DFT results

amorphous InGaZnO4 quenched at 270 K/ps, O atom (bonded to 2 Ga and 1 Zn; 2.80 Å from the defect) at interstitial H (charge -1; as a hydroxyl; nearest metals Zn at 2.4 Å, Ga at 2.4 Å, Ga at 2.8 Å, Ga at 3.4 Å and Ga at 3.6 Å) by r²SCAN (remark: such values missed their lab check; a learned potential made the glass; metals trap two of the electrons, and in HSE06 such forms are almost never as stable as charge +1; includes a lasting rearrangement of the glass) => oxygen-17 quadrupolar coupling C_Q 4.85 MHz, quadrupolar asymmetry 0.26